First-principles data

crystal; space group; method; volume [Å³/atom]
cubic Ge2MgO6Te; Fm-3m; LAK; 12.1